DFT results

Formula; Space group; Method; Remark; Formation energy per atom [eV/atom]
AlV2O; #194; WC; doubtful: it includes the strain energy of another functional's geometry; -1.07